Simulation summary

Formula	Symmetry	Functional	Result
K5AlW6O22	C2, #5	DFT-r2SCAN	nearest neighbours (Al–O) 1.74 Å; nearest neighbours (W–O) 1.74 Å; nearest neighbours (K–O) 2.56 Å
CaSn(PO4)2	C2/m, #12	r2SCAN shifted to the HSE06 gap	onset of direct absorption at 1 per μm 6.17 eV; computed onset above band gap 0.67 eV; onset of direct absorption at 10 per μm 6.87 eV; direct absorption at 589 nm 0.00 per μm; efficiency of an ideal solar cell 0.5 μm thick by direct absorption 0.0 %